Co5Al4Sn [P4/mmm] was studied in MACE-MPA-0 (machine-learned potential), where its G$_{H}$ equals 90.13 GPa, its E$_{VRH}$ equals 231.8 GPa, its stiffness matrix element C11 equals 277.0 GPa, its stiffness matrix element C12 equals 133.9 GPa, its stiffness matrix element C13 equals 137.6 GPa and its stiffness matrix element C33 equals 254.1 GPa.

In2TeSe [R3m] was studied in MACE-MPA-0+D3(BJ) (machine-learned potential), where its G$_{H}$ equals 11.76 GPa, its E$_{VRH}$ equals 30.43 GPa, its stiffness matrix element C11 equals 51.25 GPa, its stiffness matrix element C12 equals 18.41 GPa, its stiffness matrix element C13 equals 12.07 GPa and its stiffness matrix element C33 equals 38.21 GPa.

NiIr$_{3}$ [No. 166] was studied in r2SCAN (remark: doubtful), where its G$_{H}$ equals 191.0 GPa, its E$_{VRH}$ equals 479.5 GPa, its stiffness matrix element C11 equals 627.9 GPa, its stiffness matrix element C12 equals 207.3 GPa, its stiffness matrix element C13 equals 170.8 GPa and its stiffness matrix element C33 equals 586.9 GPa.

Ca$_{2}$SbBr [No. 123] was studied in PBEsol, where its G$_{H}$ equals 22.09 GPa, its E$_{VRH}$ equals 55.01 GPa, its stiffness matrix element C11 equals 56.94 GPa, its stiffness matrix element C12 equals 31.12 GPa, its stiffness matrix element C13 equals 9.27 GPa and its stiffness matrix element C33 equals 114.9 GPa.

ZnLiKO$_{2}$ [No. 156] was studied in MACE-MPA-0 (machine-learned potential), where its G$_{H}$ equals 39.13 GPa, its E$_{VRH}$ equals 98.09 GPa, its stiffness matrix element C11 equals 121.6 GPa, its stiffness matrix element C12 equals 40.82 GPa, its stiffness matrix element C13 equals 34.97 GPa and its stiffness matrix element C33 equals 131.8 GPa.

Within PET-OMAD-S (machine-learned potential), Mg$_{6}$Ca$_{2}$SrN$_{6}$ [No. 162] is found to have a G$_{H}$ of 80.01 GPa, an E$_{VRH}$ of 191.9 GPa, a maximum phonon frequency at Γ (simulation cell) of 536.9 cm-1, a mixing energy relative to SrMg$_{2}$N$_{2}$ and CaMg$_{2}$N$_{2}$ in the P$\bar{3}$m1 structure of 7.930 meV per atom, a polycrystalline Poisson's ratio ν (Hill average) of 0.199 and a polycrystalline longitudinal elastic wave velocity v$_{l}$ of 8.070 km s⁻¹.

calcium dihydride [No. 225] was studied in r2SCAN, where its G$_{H}$ equals 34.20 GPa, its E$_{VRH}$ equals 82.16 GPa, its stiffness matrix element C11 equals 99.37 GPa, its stiffness matrix element C12 equals 19.02 GPa, its stiffness matrix element C44 equals 30.71 GPa and its maximum phonon frequency at Γ (simulation cell) equals 1129 cm-1.

Within PET-OMat-S+D3(BJ) (machine-learned potential), Be$_{7}$MgS$_{5}$Se$_{3}$ [No. 156] is found to have a G$_{H}$ of 43.80 GPa, an E$_{VRH}$ of 112.1 GPa, a stiffness matrix element C11 of 158.1 GPa, a stiffness matrix element C12 of 51.57 GPa, a stiffness matrix element C13 of 39.19 GPa and a stiffness matrix element C33 of 189.8 GPa.

Within PBEsol, barium monosulfide [No. 194] is found to have a G$_{H}$ of 23.19 GPa, an E$_{VRH}$ of 59.36 GPa, a stiffness matrix element C11 of 67.29 GPa, a stiffness matrix element C12 of 33.97 GPa and a stiffness matrix element C13 of 25.77 GPa.

Within PBEsol, PbHgSe [No. 156] is found to have a G$_{H}$ of 11.97 GPa, an E$_{VRH}$ of 30.86 GPa, a stiffness matrix element C11 of 45.08 GPa, a stiffness matrix element C12 of 9.66 GPa, a stiffness matrix element C13 of 20.09 GPa and a stiffness matrix element C33 of 29.72 GPa.

Within PBEsol, AuBiO2 [C2/m] is found to have a G$_{H}$ of 17.32 GPa, an E$_{VRH}$ of 47.85 GPa, a polycrystalline Poisson's ratio ν (Hill average) of 0.381, a polycrystalline longitudinal elastic wave velocity v$_{l}$ of 2.964 km s⁻¹ and a speed of sound (shear waves, polycrystal) of 1.300 km s⁻¹.

Within SevenNet-l3i5+D3(BJ) (machine-learned potential), La2CCl2 [P-3m1] is found to have a G$_{H}$ of 18.14 GPa, an E$_{VRH}$ of 47.84 GPa, a stiffness matrix element C11 of 76.57 GPa, a stiffness matrix element C12 of 40.11 GPa, a stiffness matrix element C13 of 28.70 GPa and a stiffness matrix element C33 of 56.48 GPa.

In4PAs3 [P3m1] was studied in GFN1-xTB (tight binding), where its G$_{H}$ equals 16.33 GPa, its E$_{VRH}$ equals 44.67 GPa, its stiffness matrix element C11 equals 78.81 GPa, its stiffness matrix element C12 equals 47.18 GPa, its stiffness matrix element C13 equals 38.81 GPa and its stiffness matrix element C33 equals 100.3 GPa.

YCsSe$_{2}$ [No. 164] was studied in PET-OMat-S (machine-learned potential), where its G$_{H}$ equals 19.04 GPa, its E$_{VRH}$ equals 48.01 GPa, its stiffness matrix element C11 equals 61.18 GPa, its stiffness matrix element C12 equals 20.52 GPa, its stiffness matrix element C13 equals 15.49 GPa and its stiffness matrix element C33 equals 76.03 GPa.

Ag$_{2}$SbS$_{3}$ [No. 44] was studied in MACE-MPA-0 (machine-learned potential), where its G$_{H}$ equals 10.74 GPa, its E$_{VRH}$ equals 29.33 GPa, its polycrystalline Poisson's ratio ν (Hill average) equals 0.365, its polycrystalline longitudinal elastic wave velocity v$_{l}$ equals 3.226 km s⁻¹, its speed of sound (shear waves, polycrystal) equals 1.487 km s⁻¹ and its elastic-constant Debye temperature T$_{D}$ equals 171.2 K.

Within PBEsol, BiSrNa$_{2}$F [No. 123] is found to have a G$_{H}$ of 25.45 GPa, an E$_{VRH}$ of 61.11 GPa, a stiffness matrix element C11 of 67.74 GPa, a stiffness matrix element C12 of 19.89 GPa and a stiffness matrix element C13 of 15.04 GPa.